## Ta diffusion along the Σ9 (221)[1-10] symmetric tilt grain boundary in fcc Cu
RPBE results
remark: the same calculation in r2SCAN missed its lab check
migration barrier of the pair of substitutional Ta and a vacancy on Cu sites (along [1-10]): 0.96 eV
migration barrier of the pair of substitutional Ta and a vacancy on Cu sites (along [11-4]): 1.01 eV